BaTiO₃ in the perovskite structure with 1 Y and 1 F substituting for Ti and O, respectively, per 8 f.u., lowest-energy config. found, stress = 0, SG P1, pseudocubic a ≤ b ≤ c, single domain, 0 K, const. strain by r²SCAN+rVV10 with PBEsol's Born charges and ε∞ (remark: this method missed its lab check; the cell is polar, so this may be a frozen ferroelectric's response) → static permittivity parallel to the c axis 26.1